* Ru(0001), with a full layer of H in fcc hollows versus amorphous SiO2 with 4.1 OH per nm², initial uptake of MoCl5 with no inhibitor, precursor at 10 Pa: transition-state theory on r²SCAN+rVV10 (no better than guessing on published processes) (remark: this method missed its lab check on sticking probabilities; first steps on ideal surfaces, not a film's selectivity; one patch of a glass that a learned potential made; the limits are for a further step that takes 1 s or no time; the slab has a lower form; this approach missed its lab check on selectivity; uptake on SiO2 may be too low) lower limit of log10 of the uptake rate on H-covered Ru over that on SiO2 (250 °C) -5.8, lower limit of log10 of the uptake rate on H-covered Ru over that on SiO2 (400 °C) -7.3, lower limit of log10 of the uptake rate on H-covered Ru over that on SiO2 (550 °C) -8.2, upper limit of log10 of the uptake rate on H-covered Ru over that on SiO2 (250 °C) -1.2, upper limit of log10 of the uptake rate on H-covered Ru over that on SiO2 (400 °C) -1.0, upper limit of log10 of the uptake rate on H-covered Ru over that on SiO2 (550 °C) -0.9